First-principles data

Sr$_{2}$TiPtO$_{6}$ (strontium titanium platinum oxide) (I4/m)
functional: DFT-PBEsol
ΔE$_{f}$: -2.4 eV per atom

V$_{4}$ZnC$_{2}$Sb (P$\bar{6}$m2)
functional: DFT-r2SCAN
ΔE$_{f}$: -0.4 eV per atom

VTi$_{3}$C$_{4}$ (vanadium titanium carbide) (Cmmm)
functional: DFT-r2SCAN
ΔE$_{f}$: -0.9 eV per atom

MgZn3Se4 (Pm)
functional: MACE-MPA-0 (machine-learned potential)
ΔE$_{f}$: -0.8 eV per atom